{"formula": "F_O defect in a-In-Ga-Zn-O with a cation ratio of In:Ga:Zn = 1:4:1", "case": "at an O site originally bonded to Ga at 1.82 Å, Ga at 1.83 Å, Zn at 2.02 Å, Fermi level at the conduction band minimum, against ½F2 and ½O2", "xc": "HSE06 (relaxed in HSE06)", "remark": "a learned potential made the glass; not checked against measurements; one site in one model; the ion has left its site, so it's more like an interstitial near a neutral vacancy", "formation energy (charge -1) [eV]": 0.53}
{"formula": "Mg-Ta co-doped wurtzite AlN with 33.3% Mg and 16.7% Ta on the cation sites", "case": "stress-free, one quasi-random Al24Mg16Ta8N48 cell", "xc": "HSE06", "static permittivity perpendicular to c (at fixed strain)": 9.10, "static permittivity along c (at fixed strain)": 12.84}